CaMgO₂ (Pmmn) was studied in r2SCAN, where its D_calc equals 3.46 g/cc, its energy relative to the most stable decomposition products equals 95 meV atom⁻¹ and its cohesive energy (E_coh) equals 5.37 eV/atom.

In experiments on YSi2 (P6/mmm), the density is 4.265 g/cm³ (hexagonal, X-ray). YSi2 (P6/mmm) was studied in r2SCAN, where its D_calc equals 4.20 g/cc, its energy relative to the most stable decomposition products equals 96 meV atom⁻¹, its cohesive energy (E_coh) equals 5.03 eV/atom and its electronic DOS g(E_F) equals 0.61 per eV per atom.

Within r2SCAN, La₂Zn₆Ge₃ (P6̄2m) is found to have a D_calc of 7.02 g/cc, an energy relative to the most stable decomposition products of -18 meV atom⁻¹, a cohesive energy (E_coh) of 3.08 eV/atom and an electronic DOS g(E_F) of 0.10 per eV per atom.

Within r2SCAN, cubic perovskite CsCaF₃ is found to have a D_calc of 4.15 g/cc, an energy relative to the most stable decomposition products of -11 meV atom⁻¹ and a cohesive energy (E_coh) of 4.81 eV/atom.

Ho3Cu4Ge4 (Immm) was studied in r2SCAN, where its D_calc equals 9.14 g/cc, its energy relative to the most stable decomposition products equals -30 meV atom⁻¹ and its electronic DOS g(E_F) equals 0.19 per eV per atom.

Within r2SCAN, CoAl₃O₆ (R3) is found to have a D_calc of 4.61 g/cc, an energy relative to the most stable decomposition products of 24 meV atom⁻¹ and a cohesive energy (E_coh) of 6.03 eV/atom.

Within r2SCAN+rVV10, ZnCr2Te4 (Fd-3m) is found to have a D_calc of 6.19 g/cc, an energy relative to the most stable decomposition products of -3 meV atom⁻¹, a cohesive energy (E_coh) of 3.22 eV/atom and an electronic DOS g(E_F) of 0.02 per eV per atom.

Within HSE06, La₅NiI₅ (C2/m) is found to have a D_calc of 6.03 g/cc and an energy relative to the most stable decomposition products of 24 meV atom⁻¹.